Simulation summary

hydroxylated bixbyite Y2O3(111), with 3.1 bridging OH per nm², reaction O-H* + AlMe3 → O-AlMe2* + CH4 (first ligand exchange), 1.94 nm² cell | RPBE//r2SCAN+rVV10 (remark: r2SCAN+rVV10 missed its lab check on barriers; a lower path may exist) | activation barrier (from the adsorbed state): 1.16 eV | transition-state energy (relative to the separated reactants): -0.07 eV | reverse barrier (from the adsorbed products): 1.11 eV
hydroxylated α-Al2O3(0001), with 15.3 bridging OH per nm², reaction O-H* + (O)2SiH(NMe2)* → (O)3SiH* + HNMe2 (later ligand exchange; following O-H* + SiH(NMe2)3 → O-SiH(NMe2)2* + HNMe2 and then O-H* + O-SiH(NMe2)2* → (O)2SiH(NMe2)* + HNMe2; the grafted Si is bonded to two O of the surface), 1.37 nm² supercell | r2SCAN+rVV10 (remark: this method missed its lab check on barriers; a higher saddle may lie on the way) | activation barrier: 0.80 eV
low-cristobalite SiO2(101) with 4.9 F per nm², ligand transfer F* + HCOOH → HCOO* + HF, which hands HCOO to a top Si atom (originally bonded to 3 O and 1 F), 1.63 nm² surface cell | ωB97M-V//r2SCAN+rVV10 with a CCSD(T) cluster correction (remark: r2SCAN+rVV10 missed its lab check on barriers) | activation barrier (from the adsorbed state): 1.00 eV | transition-state energy (relative to the separated reactants): 0.58 eV | reverse barrier (from the adsorbed products): 0.49 eV | overall barrier (largest rise from any state to a later one, desorption included): 1.00 eV
bare W(110) facet, reaction CCTBA → CO* + C11H10Co2O5* (dissociative adsorption), 1.13 nm² surface cell | r2SCAN+rVV10 (remark: this method missed its lab check on barriers; a higher saddle may lie on the way; the saddle may be that of another motion) | activation barrier (from the adsorbed state): 3.32 eV | transition-state energy (relative to the separated reactants): -5.40 eV | reverse barrier: 0.64 eV
hexagonal La2O3(0001) with no adsorbates, etch step *OH + *OH → *O + H2O(g) (H2O forming from OH and a neighbouring OH; once the site has reacted with 2 HCl), 1.20 nm² surface cell | rev-vdW-DF2//r2SCAN+rVV10 (remark: not checked against measurements; other bonds change too; the initial surface may have a lower form) | activation barrier: 0.89 eV | reverse barrier (from the adsorbed products): 0.29 eV | overall barrier (largest rise from any state to a later one, desorption included): 1.26 eV
(0001)-oriented β-Si3N4 covered by NH2 and NH species at respective areal densities of 6.0 and 6.0 per nm², etch step (*N)SnF3 + HCl(g) → *NH + SnClF3(g) (HCl breaking the last Sn-N back bond; once the site has reacted with 2 HF; Sn in place of the reacting Si atom; the site also has a dative bond to *NH; the site also has a dative bond to *NH2), 1.50 nm² surface cell | RPBE//r2SCAN+rVV10 (remark: r2SCAN+rVV10 missed its lab check on barriers; a higher saddle may lie on the way; a proton is already shared or passed in the adsorbed state; the saddle covers only a later part of the step) | activation barrier (from the adsorbed state): 1.16 eV
Ge(100)-(2×1), with one I on each dimer atom, etch step (*Ge)2(*GeI)GeI + HF(g) → (*Ge)2(*GeI)GeF + HI(g) (HF replacing I), 1.28 nm² cell | HSE06-D3(BJ)//r2SCAN+rVV10 with a ωB97M-V cluster correction (remark: r2SCAN+rVV10 missed its lab check on barriers) | activation barrier (from the adsorbed state): 1.48 eV | transition-state energy (relative to the separated reactants): 1.30 eV | reverse barrier (from the adsorbed products): 1.01 eV
Si(100)-2×1 fully terminated by H–Si–Si–H dimers, reaction Si-H* + SiH3(NMe2) → Si-SiH3* + HNMe2 (ligand exchange on a hydrogen-ended surface), 1.18 nm² supercell | HSE06-D3(BJ)//r2SCAN+rVV10 with a CCSD(T) cluster correction (remark: not checked against measurements) | activation barrier (from the adsorbed state): 1.03 eV | transition-state energy (relative to the separated reactants): 0.57 eV | reverse barrier (from the adsorbed products): 0.78 eV | overall barrier (largest rise from any state to a later one, desorption included): 1.03 eV